RPBE run on IInTe, 2D sheet, +3% uniaxial strain along the shortest lattice vector, other dimensions fixed finished: E_strain = 3.163 meV/atom, uniaxial stress (tension positive) = 0.564 N/m
DFT (LDA) run on GeNi3Si2 (Pm), [001] axis strained uniaxially by -1% finished: average volume per atom = 11.4 Å^3/atom
DFT (PBE) run on NaNiO4V (Cmcm) (remark: doubtful) finished: direction-averaged hole mass mh (harmonic mean) = 3.986 m0
DFT (PBE) run on AlBN2 (P3m1), -1.5% (0001) biaxial strain finished: lattice strain Δd/d0 of the (0001) planes = 0.422 %
DFT (LDA) run on Br5Cs3Zn (I4/mcm) finished: average volume per atom = 35.3 Å^3/atom
DFT (PBEsol) run on Al2NCl, sheet finished: CBM depth below vacuum = 2.99 eV
DFT (PBEsol) run on Li2O6WZr (R3) finished: calculated bandgap energy = 3.20 eV
DFT (LDA) run on VNbC (P2/m) finished: heat of formation = -0.50 eV per atom
mBJ run on Li2Cr3TeO8 (R-3m), +0.75% biaxial strain in the (10-10) plane finished: max. atomic spin moment ms = 2.695 μB
revPBE run on As2Ge2O2Zn3 (I4/mmm) finished: density of electronic states g(E) within roughly 0.2 eV on either side of the Fermi level = 0.069 states/eV per atom
HSE06@PBE run on InN2Y (I4_1/amd) finished: calculated bandgap energy = 2.17 eV
DFT (r2SCAN) run on S3SbSc, 2D sheet finished: CBM effective mass = 0.36 m0
PBE+D4 run on CaCuOS (Pmmm) finished: mean Fermi speed = 6.247 10⁵ m/s
DFT (PBE) run on ordered Ti0.5Hf0.5C (P3m1) (remark: doubtful: it includes the strain energy of another functional's geometry) finished: heat of formation = -0.63 eV per atom
DFT (PBEsol) run on AsCuLi2 (Fm-3m) finished: density of electronic states g(E) within roughly 0.2 eV on either side of the Fermi level = 0.301 states/eV per atom, mean Fermi speed = 5.807 10⁵ m/s
DFT (PBE) run on BaHgPb (C2/m), +4.5% (001) biaxial strain finished: average volume per atom = 37.2 Å^3/atom
PBE+D4 run on layered α-AlLiO2, under biaxial strain of +1.5% in the (0001) plane, other dimensions fixed finished: direction-averaged hole mass mh (harmonic mean) = 1.767 m0, E_strain = 5.435 meV/atom, mean in-plane stress (negative in compression) = 6.973 GPa
TPSS run on PtNi3PbSi (P3m1) finished: average volume per atom = 14.2 Å^3/atom
HSE06@PBE run on MgO6Sn5 (Pm) finished: calculated minimum vertical band gap = 1.781 eV
PBE+U run on CoCuF5Rb (Imma) finished: heat of formation = -2.37 eV per atom
DFT (PBEsol) run on GeSi3O8 (C2), -2.4% biaxial strain in the (100) plane finished: unit-cell edge length a = 7.125 angstrom, unit-cell parameter b = 6.939 angstrom, c = 6.842 angstrom, density ρ = 2.797 g/cm^3, ⟨dNN⟩ = 1.634 angstrom, minimum first-shell distance around Ge = 1.741 angstrom
MACE-MPA-0 (machine-learned potential) run on Pb2SSe (P4/mmm), +3% uniaxial strain along [001], other dimensions held finished: lowest Γ-point phonon frequency excluding acoustic modes (imaginary reported as negative) = -72.26 cm-1
DFT (r2SCAN) run on Mg3As2 (Pn-3m), +2.4% biaxial strain in the (001) plane, other dimensions held finished: ⟨dNN⟩ = 2.712 angstrom, minimum first-shell distance around As = 2.712 angstrom, distance from arsenic to the furthest atom in its first coordination sphere = 2.712 angstrom
DFT (PBEsol) run on NbW7 (Im-3m), fixed NbAg7 cell finished: density of electronic states g(E) within roughly 0.2 eV on either side of the Fermi level = 0.473 states/eV per atom